Calculations on SbO2F (C2/c, #15) with the Bethe-Salpeter equation (on r2SCAN's bands) yield a S_1 exciton binding energy (BSE) of 0.513 eV, an energy separation from S_1 to the first bright excitonic state of 0.000 meV, a total oscillator strength density of the lowest-lying bright exciton of 0.24 per nm³ and an E(S_1) − E(T_1) of 150.1 meV. With the Bethe-Salpeter equation (on r2SCAN's bands), we obtain for SrSnF4 (P4/nmm, #129) a S_1 exciton binding energy (BSE) of 0.976 eV, an energy separation from S_1 to the first bright excitonic state of 0.000 meV, a total oscillator strength density of the lowest-lying bright exciton of 7.54 per nm³, a lowest bright exciton oscillator strength for optimally polarised light of 11.3 per nm³ and an E(S_1) − E(T_1) of 611.9 meV. With the Bethe-Salpeter equation (on r2SCAN's bands), we obtain for Na2ZnGeO4 (Pc, #7) (gap: HSE06) a S_1 exciton binding energy (BSE) of 0.599 eV. With the Bethe-Salpeter equation (on r2SCAN's bands), we obtain for BaTiGe3O9 (P-6c2, #188) (gap: G0W0) a S_1 exciton binding energy (BSE) of 1.500 eV, an energy separation from S_1 to the first bright excitonic state of 50 meV, an energy of the first non-dark singlet exciton relative to the lowest singlet of 50 meV, a total oscillator strength density of the lowest-lying bright exciton of 0.40 per nm³, a lowest bright exciton oscillator strength for optimally polarised light of 1.2 per nm³ and an E(S_1) − E(T_1) of 225.9 meV. With the Bethe-Salpeter equation (on r2SCAN's bands), we obtain for ScBr3 (P63/mmc, #194) a S_1 exciton binding energy (BSE) of 0.844 eV and an E(S_1) − E(T_1) of 31.0 meV. Calculations on Li3BN2 (P42/mnm, #136) with the Bethe-Salpeter equation (on r2SCAN's bands) yield a S_1 exciton binding energy (BSE) of 0.826 eV, an energy of the first non-dark singlet exciton relative to the lowest singlet of 171 meV and an E(S_1) − E(T_1) of 169.7 meV. Calculations on ScOBr (Pmmn) with the Bethe-Salpeter equation (on r2SCAN's bands) yield a S_1 exciton binding energy (BSE) of 0.751 eV, an energy separation from S_1 to the first bright excitonic state of 3 meV, a total oscillator strength density of the lowest-lying bright exciton of 2.41 per nm³, a lowest bright exciton oscillator strength for optimally polarised light of 7.2 per nm³ and an E(S_1) − E(T_1) of 95.1 meV. Calculations on NaLiS (P4/nmm) with the Bethe-Salpeter equation (on r2SCAN's bands) yield a S_1 exciton binding energy (BSE) of 0.365 eV, an energy separation from S_1 to the first bright excitonic state of 0.000 meV, an energy of the first non-dark singlet exciton relative to the lowest singlet of 0.000 meV, a total oscillator strength density of the lowest-lying bright exciton of 3.25 per nm³, a lowest bright exciton oscillator strength for optimally polarised light of 4.9 per nm³ and an E(S_1) − E(T_1) of 56.4 meV. Calculations on SbOCl (Pnma) with the Bethe-Salpeter equation (on r2SCAN's bands) yield a S_1 exciton binding energy (BSE) of 0.365 eV, an energy separation from S_1 to the first bright excitonic state of 2 meV and an energy of the first non-dark singlet exciton relative to the lowest singlet of 0.000 meV. Calculations on GaAlF4 (P4/mmm, #123) with the Bethe-Salpeter equation (on r2SCAN's bands) yield a S_1 exciton binding energy (BSE) of 1.148 eV, an energy separation from S_1 to the first bright excitonic state of 0.000 meV, a total oscillator strength density of the lowest-lying bright exciton of 7.82 per nm³, a lowest bright exciton oscillator strength for optimally polarised light of 11.7 per nm³ and an E(S_1) − E(T_1) of 1095.2 meV. Calculations on Rb2SiAs2F12 (R-3, #148) (gap: G0W0) with the Bethe-Salpeter equation (on r2SCAN's bands) yield a S_1 exciton binding energy (BSE) of 2.829 eV, an energy separation from S_1 to the first bright excitonic state of 24 meV, an energy of the first non-dark singlet exciton relative to the lowest singlet of 24 meV, a total oscillator strength density of the lowest-lying bright exciton of 2.68 per nm³, a lowest bright exciton oscillator strength for optimally polarised light of 4.0 per nm³ and an E(S_1) − E(T_1) of 1956.9 meV. Calculations on SnClF (P4/nmm, #129) with the Bethe-Salpeter equation (on r2SCAN's bands) yield a S_1 exciton binding energy (BSE) of 0.232 eV. Calculations on Cs2H(SH) (I4/m) with the Bethe-Salpeter equation (on r2SCAN's bands) yield a S_1 exciton binding energy (BSE) of 0.479 eV and an energy of the first non-dark singlet exciton relative to the lowest singlet of 0.000 meV. With the Bethe-Salpeter equation (on r2SCAN's bands), we obtain for ZnWO4 (P2/c, #13) a S_1 exciton binding energy (BSE) of 0.498 eV, an energy separation from S_1 to the first bright excitonic state of 0.000 meV, a total oscillator strength density of the lowest-lying bright exciton of 0.51 per nm³ and an E(S_1) − E(T_1) of 177.6 meV. With the Bethe-Salpeter equation (on r2SCAN's bands), we obtain for K2LiAlH3F3 (R3m, #160) a S_1 exciton binding energy (BSE) of 1.173 eV, an energy separation from S_1 to the first bright excitonic state of 0.000 meV, a total oscillator strength density of the lowest-lying bright exciton of 9.49 per nm³, a lowest bright exciton oscillator strength for optimally polarised light of 14.2 per nm³ and an E(S_1) − E(T_1) of 607.6 meV. With the Bethe-Salpeter equation (on r2SCAN's bands), we obtain for ThNBr (P4/nmm, #129) a S_1 exciton binding energy (BSE) of 0.189 eV. Calculations on NaGaOSe (P63/m) with the Bethe-Salpeter equation (on r2SCAN's bands) yield a S_1 exciton binding energy (BSE) of 0.594 eV, an energy separation from S_1 to the first bright excitonic state of 0.000 meV, an energy of the first non-dark singlet exciton relative to the lowest singlet of 0.000 meV, a total oscillator strength density of the lowest-lying bright exciton of 2.94 per nm³, a lowest bright exciton oscillator strength for optimally polarised light of 8.8 per nm³ and an E(S_1) − E(T_1) of 112.0 meV. Calculations on RaBa3Ta2O9 (P63/m, #176) (gap: G0W0) with the Bethe-Salpeter equation (on r2SCAN's bands) yield a S_1 exciton binding energy (BSE) of 1.175 eV, an energy separation from S_1 to the first bright excitonic state of 209 meV, an energy of the first non-dark singlet exciton relative to the lowest singlet of 209 meV, a total oscillator strength density of the lowest-lying bright exciton of 0.17 per nm³, a lowest bright exciton oscillator strength for optimally polarised light of 0.3 per nm³ and an E(S_1) − E(T_1) of 111.9 meV. With the Bethe-Salpeter equation (on r2SCAN's bands), we obtain for KNa4Cl5 (I4/m) a S_1 exciton binding energy (BSE) of 1.050 eV, an energy separation from S_1 to the first bright excitonic state of 0.000 meV, an energy of the first non-dark singlet exciton relative to the lowest singlet of 0.000 meV, a total oscillator strength density of the lowest-lying bright exciton of 3.91 per nm³, a lowest bright exciton oscillator strength for optimally polarised light of 11.7 per nm³ and an E(S_1) − E(T_1) of 140.4 meV. Calculations on TlSiH2Cl (P21/m, #11) with the Bethe-Salpeter equation (on r2SCAN's bands) yield a S_1 exciton binding energy (BSE) of 0.367 eV, an energy separation from S_1 to the first bright excitonic state of 0.000 meV, a total oscillator strength density of the lowest-lying bright exciton of 3.71 per nm³, a lowest bright exciton oscillator strength for optimally polarised light of 11.1 per nm³ and an E(S_1) − E(T_1) of 279.9 meV. Calculations on sulvanite-type Cu3TaS4 with the Bethe-Salpeter equation (on r2SCAN's bands) yield a S_1 exciton binding energy (BSE) of 0.450 eV, an energy separation from S_1 to the first bright excitonic state of 54 meV, an energy of the first non-dark singlet exciton relative to the lowest singlet of 54 meV and an E(S_1) − E(T_1) of 196.3 meV. Calculations on Cs2SiB4O9 (C2, #5) (gap: G0W0) with the Bethe-Salpeter equation (on r2SCAN's bands) yield a S_1 exciton binding energy (BSE) of 1.125 eV, an energy separation from S_1 to the first bright excitonic state of 885 meV, an energy of the first non-dark singlet exciton relative to the lowest singlet of 0.000 meV, a total oscillator strength density of the lowest-lying bright exciton of 0.13 per nm³ and a lowest bright exciton oscillator strength for optimally polarised light of 0.4 per nm³. With the Bethe-Salpeter equation (on r2SCAN's bands), we obtain for RbCaH2F (P4/mmm, #123) a S_1 exciton binding energy (BSE) of 0.852 eV, an energy separation from S_1 to the first bright excitonic state of 0.000 meV, an energy of the first non-dark singlet exciton relative to the lowest singlet of 0.000 meV, a total oscillator strength density of the lowest-lying bright exciton of 2.66 per nm³, a lowest bright exciton oscillator strength for optimally polarised light of 4.0 per nm³ and an E(S_1) − E(T_1) of 417.3 meV. Calculations on Cs3H(SH)2 (C2/m, #12) with the Bethe-Salpeter equation (on r2SCAN's bands) yield a S_1 exciton binding energy (BSE) of 0.923 eV, an energy separation from S_1 to the first bright excitonic state of 0.000 meV, an energy of the first non-dark singlet exciton relative to the lowest singlet of 0.000 meV, a total oscillator strength density of the lowest-lying bright exciton of 2.91 per nm³, a lowest bright exciton oscillator strength for optimally polarised light of 8.7 per nm³ and an E(S_1) − E(T_1) of 521.9 meV. With the Bethe-Salpeter equation (on r2SCAN's bands), we obtain for AlPS4 (P222) a S_1 exciton binding energy (BSE) of 1.070 eV and an E(S_1) − E(T_1) of 317.9 meV. Calculations on WOSCl6 (C2, #5) with the Bethe-Salpeter equation (on r2SCAN's bands) yield a S_1 exciton binding energy (BSE) of 0.634 eV, an energy separation from S_1 to the first bright excitonic state of 0.000 meV, a total oscillator strength density of the lowest-lying bright exciton of 0.61 per nm³, a lowest bright exciton oscillator strength for optimally polarised light of 1.8 per nm³ and an E(S_1) − E(T_1) of 35.3 meV. With the Bethe-Salpeter equation (on r2SCAN's bands), we obtain for Na2HfSe3 (C2/c, #15) a S_1 exciton binding energy (BSE) of 0.303 eV. Calculations on Al2CF2 (I-4m2, #119) with the Bethe-Salpeter equation (on r2SCAN's bands) yield a S_1 exciton binding energy (BSE) of 0.471 eV, an energy separation from S_1 to the first bright excitonic state of 0.000 meV, a total oscillator strength density of the lowest-lying bright exciton of 0.15 per nm³ and an E(S_1) − E(T_1) of 37.7 meV. With the Bethe-Salpeter equation (on r2SCAN's bands), we obtain for WOSeCl6 (C2) a S_1 exciton binding energy (BSE) of 0.553 eV, an energy separation from S_1 to the first bright excitonic state of 0.000 meV, a total oscillator strength density of the lowest-lying bright exciton of 1.04 per nm³ and an E(S_1) − E(T_1) of 45.1 meV. With the Bethe-Salpeter equation (on r2SCAN's bands), we obtain for YSeCl (Pnma) a S_1 exciton binding energy (BSE) of 0.380 eV and an E(S_1) − E(T_1) of 110.4 meV. With the Bethe-Salpeter equation (on r2SCAN's bands), we obtain for SeO2 (Ama2, #40) a S_1 exciton binding energy (BSE) of 1.146 eV, an energy separation from S_1 to the first bright excitonic state of 0.000 meV, a total oscillator strength density of the lowest-lying bright exciton of 3.60 per nm³ and an E(S_1) − E(T_1) of 448.6 meV. With the Bethe-Salpeter equation (on r2SCAN's bands), we obtain for Ba3SrTa2O9 (P63/m) (gap: G0W0) a S_1 exciton binding energy (BSE) of 1.349 eV, an energy separation from S_1 to the first bright excitonic state of 259 meV, an energy of the first non-dark singlet exciton relative to the lowest singlet of 259 meV, a total oscillator strength density of the lowest-lying bright exciton of 0.16 per nm³, a lowest bright exciton oscillator strength for optimally polarised light of 0.2 per nm³ and an E(S_1) − E(T_1) of 105.8 meV.